Simulation summary

crystal; space group; functional; result
CoCu2SbO5; P21/c, No. 14; PET-OMat, harmonic, on a structure that the potential relaxed and DFT didn't; "lowest Γ-point optical phonon frequency from a machine-learned potential (negative if imaginary) 63 cm⁻¹; MLIP highest zone-center phonon frequency without the non-analytical correction 720 cm⁻¹; phonon ω_min over cell-doubling q (ML potential, < 0 if imaginary) 39 cm⁻¹; largest imaginary phonon frequency from a machine-learning potential (given as negative, 0 if none) 0 cm⁻¹; highest phonon wavenumber calculated with a machine-learning force field 720 cm⁻¹; mean phonon frequency ⟨ω⟩ (MLIP) 325 cm⁻¹"
Sc2FeYO6; Pc, No. 7; PET-OMat, harmonic, on a structure that the potential relaxed and DFT didn't; "lowest Γ-point optical phonon frequency from a machine-learned potential (negative if imaginary) 45 cm⁻¹; MLIP highest zone-center phonon frequency without the non-analytical correction 676 cm⁻¹; phonon ω_min over cell-doubling q (ML potential, < 0 if imaginary) 22 cm⁻¹; largest imaginary phonon frequency from a machine-learning potential (given as negative, 0 if none) 0 cm⁻¹; highest phonon wavenumber calculated with a machine-learning force field 696 cm⁻¹; mean phonon frequency ⟨ω⟩ (MLIP) 334 cm⁻¹"
CuMoCa2; Pmma, No. 51; PET-OMat, harmonic, on a structure that the potential relaxed and DFT didn't; "lowest Γ-point optical phonon frequency from a machine-learned potential (negative if imaginary) 6 cm⁻¹; MLIP highest zone-center phonon frequency without the non-analytical correction 272 cm⁻¹; phonon ω_min over cell-doubling q (ML potential, < 0 if imaginary) 3 cm⁻¹; largest imaginary phonon frequency from a machine-learning potential (given as negative, 0 if none) 0 cm⁻¹; highest phonon wavenumber calculated with a machine-learning force field 272 cm⁻¹; mean phonon frequency ⟨ω⟩ (MLIP) 133 cm⁻¹"
Sr3O2(SO4); P21/m; PET-MAD, harmonic, on a structure that the potential relaxed and DFT didn't; "lowest Γ-point optical phonon frequency from a machine-learned potential (negative if imaginary) -71 cm⁻¹; MLIP highest zone-center phonon frequency without the non-analytical correction 1222 cm⁻¹; phonon ω_min over cell-doubling q (ML potential, < 0 if imaginary) -71 cm⁻¹; largest imaginary phonon frequency from a machine-learning potential (given as negative, 0 if none) -71 cm⁻¹; highest phonon wavenumber calculated with a machine-learning force field 1240 cm⁻¹"
TiGa3O6; C2/m, No. 12; PET-MAD, harmonic, on a structure that the potential relaxed and DFT didn't; "lowest Γ-point optical phonon frequency from a machine-learned potential (negative if imaginary) 48 cm⁻¹; MLIP highest zone-center phonon frequency without the non-analytical correction 790 cm⁻¹; phonon ω_min over cell-doubling q (ML potential, < 0 if imaginary) 27 cm⁻¹; largest imaginary phonon frequency from a machine-learning potential (given as negative, 0 if none) 0 cm⁻¹; highest phonon wavenumber calculated with a machine-learning force field 810 cm⁻¹; mean phonon frequency ⟨ω⟩ (MLIP) 374 cm⁻¹"
AlB8; P-1, No. 2; PET-MAD, harmonic, on a structure that the potential relaxed and DFT didn't; "lowest Γ-point optical phonon frequency from a machine-learned potential (negative if imaginary) 66 cm⁻¹; MLIP highest zone-center phonon frequency without the non-analytical correction 951 cm⁻¹; phonon ω_min over cell-doubling q (ML potential, < 0 if imaginary) 59 cm⁻¹; largest imaginary phonon frequency from a machine-learning potential (given as negative, 0 if none) 0 cm⁻¹; highest phonon wavenumber calculated with a machine-learning force field 954 cm⁻¹; mean phonon frequency ⟨ω⟩ (MLIP) 581 cm⁻¹"
SnTa; P6/mmm, No. 191; PET-MAD, harmonic, on a structure that the potential relaxed and DFT didn't; "lowest Γ-point optical phonon frequency from a machine-learned potential (negative if imaginary) 92 cm⁻¹; MLIP highest zone-center phonon frequency without the non-analytical correction 215 cm⁻¹; phonon ω_min over cell-doubling q (ML potential, < 0 if imaginary) -34 cm⁻¹; largest imaginary phonon frequency from a machine-learning potential (given as negative, 0 if none) -34 cm⁻¹; highest phonon wavenumber calculated with a machine-learning force field 222 cm⁻¹"
Ni3V5Hf2; Pmma, No. 51; PET-OMat, harmonic, on a structure that the potential relaxed and DFT didn't; "lowest Γ-point optical phonon frequency from a machine-learned potential (negative if imaginary) 25 cm⁻¹; MLIP highest zone-center phonon frequency without the non-analytical correction 275 cm⁻¹; phonon ω_min over cell-doubling q (ML potential, < 0 if imaginary) -113 cm⁻¹; largest imaginary phonon frequency from a machine-learning potential (given as negative, 0 if none) -113 cm⁻¹; highest phonon wavenumber calculated with a machine-learning force field 281 cm⁻¹"